{"compound": "3C-SiC", "space_group": "F-43m", "system": "W on Si's site, charge +2, no free-carrier scattering, 1e20 defects/cm³", "method": "r²SCAN + T-matrix and Boltzmann transport", "remark": "this method missed its lab check on dopants that give free carriers", "average phonon-defect relaxation rate 1/τ at 2 THz, mass mismatch only [ns⁻¹]": 3.2, "average phonon-defect relaxation rate 1/τ at 3 THz, mass mismatch only [ns⁻¹]": 39, "average phonon-defect relaxation rate 1/τ at 4 THz, mass mismatch only [ns⁻¹]": 620, "average phonon-defect relaxation rate 1/τ at 6 THz, mass mismatch only [ns⁻¹]": 140, "average phonon-defect relaxation rate 1/τ at 8 THz, mass mismatch only [ns⁻¹]": 66, "average phonon-defect relaxation rate 1/τ at 12 THz, mass mismatch only [ns⁻¹]": 62}